Computed values

- Ag4Hg2Ge2Te3SSe4 in P1: CAM-B3LYP (remark: doubtful: it includes the strain energy of another functional's geometry) energy of mixing ΔE<sub>mix</sub> (reference states: Ag<sub>2</sub>HgGeS<sub>2</sub>Se<sub>2</sub> and Ag<sub>2</sub>HgGeTe<sub>2</sub>Se<sub>2</sub>, both in space group C2) 10.88 meV/atom